Calculated properties

crystal  symmetry  functional  result
Br7GaS  Pc, #7  r²SCAN+rVV10  energy above the convex hull 0.0 meV atom⁻¹; cohesive energy 2.28 eV atom⁻¹; ρ 3.76 g/cm³
AgYZr  Cmcm, #63  DFT-r2SCAN  Y 4d PDOS at E_F (states/eV/Y atom) 0.88; Zr 4d PDOS at E_F (states/eV/Zr atom) 0.92; Ag 4d PDOS at E_F (states/eV/Ag atom) 0.067
holmium oxyfluoride  R-3m, #166  DFT-r2SCAN  minimum holmium–oxygen bond distance d_min 2.24 Å; minimum holmium–fluorine bond distance d_min 2.40 Å
FeHfNaS3  P-1, #2  DFT-r2SCAN  V/N 20.0 Å3/atom